Simulation summary

Formula, Space group, Method, Result
KSF5, "Cc, #9", r²SCAN, absolute value of eQV_zz/h at the sulfur nucleus 24.5 MHz; highest zero-field quadrupole resonance frequency of the S nuclei 12.3 MHz
SrAu2S4, "I41/a, #88", r²SCAN, absolute value of eQV_zz/h at the sulfur nucleus 29.5 MHz; highest zero-field quadrupole resonance frequency of the S nuclei 16.0 MHz
LaPdGe, "P-6m2, #187", r²SCAN, absolute value of eQV_zz/h at the palladium nucleus 316 MHz; highest zero-field quadrupole resonance frequency of the Pd nuclei 94.8 MHz; Vzz at the Ge nucleus 8.95 ×10²¹ V/m²; asymmetry parameter η of the Ge EFG tensor 0.00; absolute value of eQV_zz/h at the germanium nucleus 42.4 MHz; highest zero-field quadrupole resonance frequency of the Ge nuclei 7.07 MHz
CuMg14ZnO16, Pmmm, r²SCAN+U, absolute value of eQV_zz/h at the zinc nucleus 9.46 MHz; highest zero-field quadrupole resonance frequency of the Zn nuclei 2.82 MHz
Na3Ce3TiS8, "R-3m, #166", r²SCAN, absolute value of eQV_zz/h at the titanium nucleus 3.69 MHz; highest zero-field quadrupole resonance frequency of the Ti nuclei 0.791 MHz
HgSn3SbAs, "P21/m, #11", r²SCAN+rVV10, absolute value of eQV_zz/h at the arsenic nucleus 13.2 MHz; highest zero-field quadrupole resonance frequency of the As nuclei 7.06 MHz
AgMnVCl6, "P-31c, #163", r²SCAN+U, absolute value of eQV_zz/h at the chlorine nucleus 19.1 MHz; highest zero-field quadrupole resonance frequency of the Cl nuclei 10.2 MHz
K3Na3ZnF8, R-3m, r²SCAN, absolute value of eQV_zz/h at the sodium nucleus 2.32 MHz; highest zero-field quadrupole resonance frequency of the Na nuclei 1.17 MHz; Vzz at the Zn nucleus 1.22 ×10²¹ V/m²; asymmetry parameter η of the Zn EFG tensor 0.00; absolute value of eQV_zz/h at the zinc nucleus 3.59 MHz; highest zero-field quadrupole resonance frequency of the Zn nuclei 1.08 MHz